Simulation summary

pristine iridium (111) substrate, S atom (bonded to C) of intact adsorbed COS, coverage 0.98 × 10¹⁴ cm⁻² by PBEsol ΔSCF on r2SCAN+rVV10 geometries (remark: its lab check passed, but had no case like this; at best metastable, as a reacted form is lower) => S 2p3/2 BE (vs. EF, one-point calibration to experiment) 162.00 eV
Mo(110) with half a monolayer of O adsorbed at three-fold hollows in a (2×1) pattern, S atom (bonded to 2 H, and to Mo of the surface) of intact adsorbed H2S, coverage 0.89 × 10¹⁴ cm⁻² by PBEsol ΔSCF on r2SCAN+rVV10 geometries (remark: at best metastable, as a reacted form is lower) => S 2p3/2 BE (vs. EF, one-point calibration to experiment) 164.04 eV